DFT results

PbSi$_4$C in Imm2, No. 44 (-3.6% uniaxial strain along [010], other dimensions held) was studied in mBEEF, where its DOS within ~0.2 eV of E$_F$ equals 0.236 states/eV per atom and its axial stress under uniaxial loading (tensile positive) equals -7.108 GPa.